We ran DFT (r2SCAN) on an O atom (bonded to 1 In and 2 Ga; 3.29 Å from the defect) at interstitial H (charge -1; as a hydroxyl; nearest metals Ga at 2.3 Å, Ga at 2.4 Å, Ga at 2.6 Å, Ga at 3.0 Å and In at 3.3 Å) in amorphous In-Ga-O with In:Ga = 1:2 (remark: such values missed their lab check; a learned potential made the glass; metals trap two of the electrons, and in HSE06 such forms are almost never as stable as charge +1) and found that its ¹⁷O QCC (C_Q) is 4.54 MHz and its electric field gradient asymmetry parameter is 0.74.
We ran HSE06 on r²SCAN geometries on an O atom (bonded to 1 In and 2 Zn at 1.92 to 2.17 Å) in amorphous In-Zn-O with In:Zn = 2:1 (non-defective cell, melt-quench realization 3) (remark: such values missed their lab check; a learned potential made the glass) and found that its ¹⁷O QCC (C_Q) is -2.03 MHz.
We ran DFT (r2SCAN) on an O atom (bonded to 2 In and 2 Zn; 2.72 Å from the defect) at an O vacancy with one H 3.9 Å away (charge -1; as H on metal; the missing O was bonded to 1 In and 3 Zn; the metals nearest to the vacant site are In at 1.7 Å, Zn at 1.8 Å, In at 2.4 Å, In at 2.5 Å and Zn at 3.2 Å) in amorphous In-Zn-O with In:Zn = 1:2 (remark: such values missed their lab check; a learned potential made the glass; it may ionize in a larger cell; metals trap two of the electrons, and in HSE06 such forms are almost never as stable as charge +1; includes a lasting rearrangement of the glass) and found that its ¹⁷O QCC (C_Q) is 2.46 MHz and its electric field gradient asymmetry parameter is 0.26.
When an O atom (bonded to 1 In, 1 Ga and 2 Zn at 1.86 to 2.24 Å) in amorphous oxide with a metal composition of In:Ga:Zn = 5:1:6 (non-defective cell, melt-quench realization 5) is calculated with HSE06 on r²SCAN geometries (remark: such values missed their lab check; a learned potential made the glass), the ¹⁷O QCC (C_Q) is -4.11 MHz.